gas-phase ligand exchange Cu(hfac)(vtms) + BH3 → CuH(vtms) + BH2OC(CF3)(CHC(CF3)(O)), hfac: hexafluoroacetylacetonate, vtms: vinyltrimethylsilane, SiC5H12 by ωB97X-D3(BJ) → Cu-H distance (new bond, first product) 1.53 Å, Mayer bond order between the newly bonded Cu and H atoms in the first product 0.97, Hirshfeld partial charge on the Cu atom of the first product 0.21 e, r_B–O (new bond in product 2) 1.55 Å, BO_Mayer(B–O) of the new bond in product 2 1.52, Hirshfeld charge at the B center of the second product 0.09 e
gas-phase ligand exchange Cu(dmap)2 + SiH2Cl2 → CuH(dmap) + SiHCl2OCH(CH2N(CH3)2)(CH3), dmap: 1-dimethylamino-2-propoxide by ωB97X-D3(BJ) → Cu-H distance (new bond, first product) 1.52 Å, Mayer bond order between the newly bonded Cu and H atoms in the first product 0.94, Hirshfeld partial charge on the Cu atom of the first product 0.47 e, r_Si–O (new bond in product 2) 1.64 Å, BO_Mayer(Si–O) of the new bond in product 2 1.51, Hirshfeld charge at the Si center of the second product 0.34 e